Calculated properties

At the HSE06 ΔSCF on r2SCAN geometries level, a Zn atom (neighbours O at 1.86, 1.93, 1.97 and 2.11 Å; nearest metal Zn at 2.58 Å; 2.84 Å from the defect) at interstitial H (charge +1; as a hydroxyl; nearest metals Zn at 2.4 Å, Ga at 2.5 Å, Zn at 2.6 Å, Zn at 2.6 Å and Zn at 2.8 Å) in non-crystalline Ga-Zn oxide of metal composition Ga:Zn = 1:5 (remark: not checked against measurements; a learned potential made the glass; includes a lasting rearrangement of the glass; without the cell's charged background, about 0.2 eV higher per unit of positive charge) shows a Zn 2p BE shift vs. mean Zn BE of the defect-free film of -0.08 eV.